Calculated properties

* monoclinic ordered Hf₀.₅Zr₀.₅S₁.₅Se₀.₅ in Pm, no. 6: r2SCAN+D3(BJ) volume 23.3 Å³/atom
* Rh2ZnMg in P4/mmm: PBEsol volume 13.9 Å³/atom
* MoRu3Al2 in P4/mmm: LDA volume 13.4 Å³/atom
* tetragonal ordered Hf₀.₇₅Zr₀.₂₅C in P4/mmm, no. 123: SCAN volume 12.5 Å³/atom